Computed values

Formula & Case & Method & Mean bond length from Sn to the ligand's carboxyl O [Å] & Mean bond length from Sn to the ligand's alcohol OH [Å] & Mean bond length from Sn to water [Å] & Number of hydrogen bonds donated to the outer waters & Number of hydrogen bonds accepted from the outer waters \\
\hline
[Sn(C$_{6}$H$_{6}$O$_{7}$)(H$_{2}$O)$_{2}$](aq) & square pyramidal, singlet, ligand bound by 1 alcohol OH and 2 carboxyl O, protonated at carboxyl O and coordinated alcohol O; ligand, in any protonation state: citrate & B3LYP-D4/C-PCM with 12 explicit outer waters & 2.248 & 2.429 & 2.578 & 4 & 5 \\